the (201) BiSbS3 surface [Pnma] (terminated by S over Bi) was studied in r²SCAN+rVV10, where its γ_surf equals 0.3 J/m^2.
the (10-10) Mo2Ga2C surface [P63/mmc] (terminated by Ga (out of MoGa) over Mo (out of MoGa) and C) was studied in r2SCAN, where its γ_surf equals 1.6 J/m^2.
the (001) CaLa5Te6 surface [C2/m] (terminated by a half layer of CaLa2 over 3 Te) was studied in r²SCAN+rVV10, where its γ_surf equals 1.1 J/m^2.
Within r2SCAN, the (101) Ru5Al4Ge surface [P4/mmm] (terminated by RuAl over RuAl and RuGe) is found to have a γ_surf of 2.6 J/m^2.
Within r2SCAN, the (110) surface of Th3Tl5 [Cmcm] (ending in Tl over Tl and 2 Th) is found to have a γ_surf of 1.0 J/m^2.
the (110) MnPd2As surface [Fm-3m] (terminated by MnPd2As over MnPd2As) was studied in r2SCAN, where its γ_surf equals 0.9 J/m^2.
Within r2SCAN, the (011) ZnSiAsP surface [I212121] (terminated by a half layer of As over Zn) is found to have a γ_surf of 1.0 J/m^2.
the (01-12) 3R-CuGaO2 surface (terminated by O over CuGa) was studied in r2SCAN, where its γ_surf equals 0.9 J/m^2.